Calculated properties

compound  functional  remark  electronic dielectric constant  static relative permittivity
non-crystalline GaInZnOx (Ga:In:Zn = 55:23:22)  r2SCAN+rVV10  a learned potential made the glass  3.89  13.5
non-crystalline Al₀.₃₉Si₀.₃₅Ba₀.₂₆O₁.₅₅  r2SCAN+rVV10  a learned potential made the glass  2.63  9.11
non-crystalline Se₀.₆₆Sb₀.₂Ge₀.₁₄  r2SCAN+rVV10  a learned potential made the glass  8.17  16.1
non-crystalline Se₀.₄₈Ge₀.₃Te₀.₂₂  r2SCAN+rVV10  a learned potential made the glass  8.59  14.3
amorphous Hf51Nb31Y18 oxide  r2SCAN+rVV10  a learned potential made the glass  4.45  20.7
amorphous Si oxynitride with 77% N  r2SCAN+rVV10  a learned potential made the glass  3.71  7.61
non-crystalline silicon-hydrogen (73 at.% Si and 27 at.% H, 2.090 g/cm3)  r2SCAN+rVV10  a learned potential made the glass  12.6  14.0
non-crystalline hafnium zirconium oxynitride (Hf₀.₆₇Zr₀.₃₃O₁.₆₀₇N₀.₂₆₂)  r2SCAN+rVV10  a learned potential made the glass  4.93  21.5
non-crystalline La₀.₅₆Sr₀.₁₉Zr₀.₁₇Ti₀.₀₈O₁.₅₃  r2SCAN+rVV10  a learned potential made the glass  4.18  24.8
non-crystalline Si₀.₅La₀.₂₁B₀.₁₉P₀.₁O₁.₈₅  r2SCAN+rVV10  a learned potential made the glass  2.56  7.08
amorphous Si95Li5 oxide  r2SCAN+rVV10  a learned potential made the glass  2.16  4.02
non-crystalline Si₀.₄₄S₀.₃₄Ge₀.₂₂  r2SCAN+rVV10  a learned potential made the glass  9.54  12.4
non-crystalline zinc indium oxide (In/(Zn+In) = 0.24)  r2SCAN+rVV10  a learned potential made the glass  4.53  13.9
non-crystalline Ga₀.₄Sn₀.₃₆Zn₀.₂₄O₁.₅₆  r2SCAN+rVV10  a learned potential made the glass  4.03  13.5
non-crystalline Nb₀.₅₃Ti₀.₄₇O₂.₂₇  r2SCAN+rVV10  a learned potential made the glass  4.98  27.3
amorphous Si84Al10P6 oxide  r2SCAN+rVV10  a learned potential made the glass; the cells have voids  2.16  3.96